DFT-r2SCAN gives AlB2-type TiB2 (P6/mmm) a net moment of 0.00 μB per atom.

DFT-r2SCAN gives TiGeF6 (Cc) a net moment of 0.00 μB per atom.

DFT-r2SCAN gives Ni3As (I-4) a net moment of 0.00 μB per atom.

r²SCAN+rVV10 predicts that TlMn2InTe4 (Ima2) has a net moment of 0.00 μB per atom.

DFT-r2SCAN gives Dy2Ni2Sn (P4/mbm) (remark: 4f moments left out) a net moment of 0.00 μB per atom.

DFT-r2SCAN gives Rb3ReO5 (P-3) a net moment of 0.00 μB per atom.

DFT-r2SCAN predicts that SrRh2Bi2 (P4/nmm) (remark: the magnetic order is undecided) has a net moment of 0.00 μB per atom.

DFT-r2SCAN gives LaInBi2 (P21/m) a net moment of 0.00 μB per atom.

DFT-r2SCAN gives MgAl4SiP6 (C222) a net moment of 0.00 μB per atom.

DFT-r2SCAN gives V5Ge3N (P63/mcm) a net moment of 0.00 μB per atom.

DFT-r2SCAN predicts that Ga3S4 (P-3m1) has a net moment of 0.00 μB per atom.

DFT-PBEsol predicts that ZnHfN2 (Pmc21) has a net moment of 0.00 μB per atom.

r²SCAN+U predicts that Ba7Ni2O9 (Fm-3m) has a net moment of 0.00 μB per atom.

DFT-r2SCAN predicts that Ca2FeMo3O12 (I41/a) has a net moment of 0.00 μB per atom.

DFT-r2SCAN gives La4PtCTe2 (R-3m) a net moment of 0.00 μB per atom.

DFT-r2SCAN predicts that MnCo5Ge2 (P4/mmm) has a net moment of 1.28 μB per atom.

DFT-r2SCAN gives Ba4SrO4 (I4/m) (remark: the magnetic order is undecided) a net moment of 0.05 μB per atom.

r²SCAN+rVV10 predicts that Lu2PtO2 (P-3m1) has a net moment of 0.00 μB per atom.

r²SCAN+rVV10 predicts that Tl3NbSe4 (I-43m) has a net moment of 0.00 μB per atom.

DFT-r2SCAN predicts that Ca2Mg(CO3)3 (C2221) has a net moment of 0.00 μB per atom.

DFT-r2SCAN predicts that Tb2Au2Sn (P4/mbm) (remark: 4f moments left out) has a net moment of 0.00 μB per atom.

r²SCAN+U gives K2NiO2 (I4/mmm) a net moment of 0.00 μB per atom.

r²SCAN+rVV10 gives Rb2Te5 (P212121) a net moment of 0.00 μB per atom.

DFT-r2SCAN gives K2NiF6 (Fm-3m) a net moment of 0.00 μB per atom.